SrHg(1 1 0) surface (space group Pm-3m), 5.7 Å slab by RPBE → surface energy 0.67 J/m2